{"compound": "RuSrNaO4", "space_group": "I4mm", "method": "r2SCAN meta-GGA", "volume [Å^3/atom]": 13.1}
{"compound": "IrOsEuSi2", "space_group": "I-4m2", "method": "r2SCAN meta-GGA", "density of states at the Fermi energy including spin-orbit interaction [per eV per atom]": 0.70}